At the r²SCAN+rVV10 level, tetrakis(dimethylamido)hafnium adsorbed on a full inhibitor layer of hexamethyldisilazane (bound by SiMe3(NHSiMe3) → Si2C6H18N* + ½ H2; 1.9 per nm²) on bare Ru(0001) (1.57 nm² cell) shows a shortest distance from the molecule's N to an inhibitor's H of 2.67 Å, a height of the precursor's Hf above the undisturbed layer's top heavy atom of 1.9 Å and a net Bader charge of the adsorbed molecule of 0.01 e.

According to r²SCAN+rVV10, Hf(NO3)4 adsorbed on a full inhibitor layer of (dimethylamino)trimethylsilane (bound by SiMe3(NMe2) + H* → SiC3H9* + C2H7N; 2.8 per nm²) on amorphous SiO₂ surface bearing 4.1 OH groups per nm² (1.45 nm² supercell) (remark: one patch of a glass that a learned potential made; the slab has a lower form) has a shortest distance from the molecule's N to an inhibitor's H of 2.60 Å, a height of the precursor's Hf above the undisturbed layer's top heavy atom of 1.3 Å and a net Bader charge of the adsorbed molecule of -0.05 e.